(001)-oriented Zr2HfN3 surface (space group I4/mmm), 20.6-Å-thick slab by DFT-PBE -> nearest-neighbor distance averaged over all atoms 2.255 Å, z_max − z_min of the slab's atomic positions 18.41 Å, minimum interatomic distance 2.188 Å
alpha-ZrNBr, freestanding sheet, layer count 3 by r²SCAN+D3(BJ) -> nearest-neighbor distance averaged over all atoms 2.346 Å, separation of the outermost nuclei along the surface normal 23.40 Å, average layer spacing d_avg 8.722 Å
(10-10)-oriented MoTaN2 surface (space group P-3m1), 7.4-Å-thick slab by DFT (LDA) -> nearest-neighbor distance averaged over all atoms 2.110 Å, z_max − z_min of the slab's atomic positions 6.179 Å, minimum interatomic distance 2.076 Å
TiTaRu4Al2 (space group R-3m), (11-20) surface, 6.4 Å film by DFT-PBEsol -> nearest-neighbor distance averaged over all atoms 2.557 Å, z_max − z_min of the slab's atomic positions 4.526 Å, minimum interatomic distance 2.519 Å